First-principles data

At the HSE level, Cu₂Co₄Nb₃Ta₃ (I4/mmm) shows a calculated energy gap of 0.00 eV.